Simulation summary

Compound & Symmetry & System & Functional & Remark & Result \\
\hline
VO & - & (11$\bar{2}$0)-cut slab, approximately 9 Å thick, with Se on the outermost O sites & DFT (PBEsol) & - & total magnetic moment per atom 0.0 μB/atom \\
Co2In3AgCu4 & Amm2 & - & DFT (PBEsol) & - & theoretical density 9.183 g/cc; ⟨d$_{NN}$⟩ 2.566 Å; cell parameter a 4.280 Å; b lattice parameter 4.281 Å; cell length c 16.27 Å; mean interatomic distance between silver and its 12 nearest neighbouring atoms 2.942 Å \\
CuUGe(11$\bar{2}$0) surface & P$\bar{6}$m2 & 6.1-Å-thick slab & DFT-LDA & - & total magnetic moment per atom 0.9 μB/atom \\
NiRuMo$_2$ & - & (100)-cut slab, ~8 Å slab cut parallel to {110} of the tetragonal parent structure, with Pt occupying the outermost Ni sites & hybrid DFT (HSE06) & - & density of states within about 0.2 eV of the Fermi energy 0.642 states/eV per atom \\
ordered In$_{0.25}$Ga$_{0.75}$Te$_{0.5}$Se$_{0.5}$ & Cm & 2D sheet, number of layers: 2 & DFT (r2SCAN) & doubtful & EA 4.6 eV \\
Sr2LaCu9 & C2/m & Zn substituting for Cu (site 3 of 3), 1 in 27 & HSE03 & - & density of states within about 0.4 eV of the Fermi energy 0.431 states/eV per atom \\
FeCr$_3$ & R$\bar{3}$m & - & hybrid DFT (HSE06) & doubtful: it includes the strain energy of another functional's geometry & E$_{form}$ 0.9 eV atom⁻¹ \\
ZnRu$_6$V$_5$ & Cmmm & - & DFT (r2SCAN) & - & cell volume per atom 13 Å³/atom \\
UO2F2 & R-3m & sheet, 1 layer & r2SCAN+D3(BJ) & - & E$_{vac}$ − E$_{VBM}$ 9.2 eV \\
BiCuCa(010) surface & Pnma & 4.6-Å-thick slab & DFT (PBEsol) & - & surface energy per unit area 0.8 J/m2 \\
ZnCd$_2$SSe$_2$ & P3m1 & neutral cadmium-on-zinc antisite defect (next to 1 S and 3 Se), 36-atom simulation cell & hybrid DFT (HSE06) & - & theoretical largest gap near E$_F$ 1.625 eV; theoretical energy gap between occupied and unoccupied states 1.625 eV \\
Sn3Ge2Se10 & C2/m & sheet, 1 layer & HSE12 & - & theoretical bandgap 1.2 eV \\
Ga2Al8P4SbAs5 & C2 & - & DFT (r2SCAN) & - & electron effective mass 0.39 m₀ \\
hexagonal Nb$_5$Si$_3$ & - & platinum-for-silicon substitution, 1 out of 12 & hybrid DFT (HSE06) & - & density of states within about 0.4 eV of the Fermi energy 0.500 states/eV per atom \\
Ta$_3$C$_2$(10$\bar{1}$1) surface & R$\bar{3}$c & 6.7-Å-thick slab & DFT (r2SCAN) & - & surface energy per unit area 3.4 J/m2 \\
Pd3S & Cmcm & Te substituting for S, 12.5% Te & r2SCAN+SOC & - & density of states within about 0.4 eV of the Fermi energy 0.498 states/eV per atom \\
alpha-HoSF(100) surface & - & 3.7-Å-thick slab & DFT (r2SCAN) & - & E$_{vac}$ − E$_{VBM}$ 6.6 eV \\
MnHfF6 & Fm-3m & Ta substituting for Hf, 1 in 4 & r2SCAN-L & doubtful: it includes the strain energy of another functional's geometry & ΔE$_{sub}$ 4.7 eV \\
Pt$_2$IrBa$_6$ & R$\bar{3}$ & silver-for-iridium substitution, 1 out of 4 & hybrid DFT (HSE06) & - & ΔE$_{sub}$ -0.2 eV \\
ScPd2Cu & I4/mmm & (100) surface, 4.0 Å film & DFT (r2SCAN) & - & surface energy per unit area 1.7 J/m2 \\
Ga$_2$ZnPd$_2$Y(11$\bar{2}$0) surface & P$\bar{3}$m1 & 8.5-Å-thick slab & DFT (r2SCAN) & - & ⟨d$_{NN}$⟩ 2.606 Å; slab thickness between the outermost nuclei 6.745 Å; minimum interatomic distance 2.460 Å \\
PbSn5Te6 & C2/m & - & HSEsol & - & theoretical bandgap 0.4 eV \\
Al$_4$RuOs & Pmc2$_1$ & - & rMGGAC & - & theoretical bandgap 0.0 eV \\
Al$_3$B$_5$P$_5$As$_3$ & P3m1 & selenium-for-phosphorus substitution (site 1 of 5), 1 out of 15 & hybrid DFT (HSE06) & - & theoretical energy gap between occupied and unoccupied states 0.000 eV \\